Simulation summary

[DFT-PBEsol] SnGeSiC7 [#8]: enthalpy of formation = 0.70 eV atom⁻¹
[r2SCAN+SOC] TaIrSi [Pnma]: enthalpy of formation = -0.87 eV atom⁻¹
[DFT (LDA)] titanium niobium silicide TiNbSi [#46] (remark: doubtful: it includes the strain energy of another functional's geometry): enthalpy of formation = -0.68 eV atom⁻¹
[rev-vdW-DF2] palladium tin germanide Pd7SnGe2 [#139] (remark: doubtful: it includes the strain energy of another functional's geometry): enthalpy of formation = -0.37 eV atom⁻¹